Calculations on C₁₄H₁₈F₂N₆O₆ [P1̄, #2] with r2SCAN+rVV10 yield a nearest neighbours (C–F) of 1.35 Å.
Calculations on manganese phosphorus trisulfide (MnPS₃) [P2₁/c, #14] with r2SCAN yield a nearest neighbours (P–S) of 2.03 Å and a nearest neighbours (Mn–S) of 2.52 Å.
With r2SCAN, we obtain for SrMgIrO₆ [P312, #149] a nearest neighbours (Ir–O) of 1.87 Å, a nearest neighbours (Mg–O) of 2.05 Å and a nearest neighbours (Sr–O) of 2.52 Å.
Calculations on Sc₂Pt₄InAl [P3̄m1, #164] with r2SCAN yield a nearest neighbours (Pt–Al) of 2.61 Å, a nearest neighbours (Pt–In) of 2.66 Å and a nearest neighbours (Sc–Pt) of 2.85 Å.
With r2SCAN, we obtain for YNiB₄ [I4/mmm, #139] a nearest neighbours (B–B) of 1.68 Å, a nearest neighbours (Ni–B) of 2.07 Å and a nearest neighbours (Y–B) of 2.76 Å.
Calculations on PuNiP [P6₃/mmc, #194] with r2SCAN yield a nearest neighbours (Ni–P) of 2.26 Å and a nearest neighbours (Pu–Ni) of 2.99 Å.
With r2SCAN, we obtain for Zr₂NiRhCu₂In₂ [P4̄m2, #115] a nearest neighbours (Cu–In) of 2.74 Å, a nearest neighbours (Ni–In) of 2.74 Å, a nearest neighbours (Zr–Cu) of 2.75 Å, a nearest neighbours (Zr–Ni) of 2.75 Å and a nearest neighbours (Zr–Rh) of 2.78 Å.
With r2SCAN, we obtain for lanthanum scandate (LaScO₃) [I4/mcm, #140] a nearest neighbours (Sc–O) of 2.04 Å and a nearest neighbours (La–O) of 2.49 Å.
Calculations on KBe₂VF₈ [R3̄, #148] with r2SCAN+U yield a nearest neighbours (Be–F) of 1.48 Å, a nearest neighbours (V–F) of 1.94 Å and a nearest neighbours (K–F) of 2.83 Å.
With r2SCAN, we obtain for WCo₂RuP₄ [P6̄m2, #187] a nearest neighbours (Co–P) of 2.24 Å, a nearest neighbours (Ru–P) of 2.41 Å and a nearest neighbours (W–P) of 2.47 Å.
With r2SCAN, we obtain for FeCoGa [I4mm, #107] a nearest neighbours (Fe–Co) of 2.43 Å and a nearest neighbours (Co–Ga) of 2.53 Å.
With r2SCAN+rVV10, we obtain for KSrInTe3 [Cmcm] a nearest neighbours (In–Te) of 2.75 Å, a nearest neighbours (Sr–Te) of 3.32 Å and a nearest neighbours (K–Te) of 3.58 Å.
Calculations on Cs2ThI8 [C2/m] with r2SCAN+rVV10 yield a nearest neighbours (I–I) of 2.79 Å, a nearest neighbours (Th–I) of 3.08 Å and a nearest neighbours (Cs–I) of 3.72 Å.
Calculations on Ni₃Ir₂Cu [Fddd, #70] with r2SCAN yield a nearest neighbours (Ni–Ir) of 2.53 Å and a nearest neighbours (Ni–Cu) of 2.57 Å.
Calculations on LiBa3Pu2O9 [Cm] with r2SCAN yield a nearest neighbours (Pu–O) of 1.98 Å, a nearest neighbours (Li–O) of 2.10 Å and a nearest neighbours (Ba–O) of 2.80 Å.
With r2SCAN, we obtain for PrRuSn [Pnma, #62] a nearest neighbours (Ru–Sn) of 2.67 Å and a nearest neighbours (Pr–Ru) of 3.05 Å.
With r2SCAN, we obtain for La₅Sn₃Br [P6₃/mcm, #193] a nearest neighbours (La–Br) of 3.16 Å and a nearest neighbours (La–Sn) of 3.33 Å.
Calculations on Mn₃Pd₂Pt₃ [Cmmm, #65] with r2SCAN yield a nearest neighbours (Mn–Pd) of 2.66 Å, a nearest neighbours (Mn–Pt) of 2.72 Å and a nearest neighbours (Pt–Pt) of 2.74 Å.
Calculations on Mg3Ag4Al4 [Immm] with r2SCAN yield a nearest neighbours (Ag–Al) of 2.55 Å and a nearest neighbours (Mg–Ag) of 2.87 Å.
With r2SCAN, we obtain for Y₃Pt₄In₂ [C2/m, #12] a nearest neighbours (Pt–Pt) of 2.69 Å, a nearest neighbours (Pt–In) of 2.73 Å and a nearest neighbours (Y–Pt) of 2.84 Å.
With r2SCAN+rVV10, we obtain for Cs3TeSe [P-6] a nearest neighbours (Se–Se) of 2.41 Å, a nearest neighbours (Cs–Se) of 3.56 Å and a nearest neighbours (Cs–Te) of 3.81 Å.
Calculations on RbCeNiSe₃ [Cmcm, #63] with r2SCAN+rVV10 yield a nearest neighbours (Ni–Se) of 2.40 Å, a nearest neighbours (Ce–Se) of 2.84 Å and a nearest neighbours (Rb–Se) of 3.42 Å.
Calculations on NiRh₂InB [P4/mmm, #123] with r2SCAN yield a nearest neighbours (Ni–B) of 1.94 Å, a nearest neighbours (Rh–B) of 2.05 Å and a nearest neighbours (Rh–In) of 2.83 Å.
With r2SCAN, we obtain for HfTi5Ga6 [Immm] a nearest neighbours (Ti–Ga) of 2.76 Å, a nearest neighbours (Ti–Ti) of 2.79 Å and a nearest neighbours (Hf–Ga) of 2.84 Å.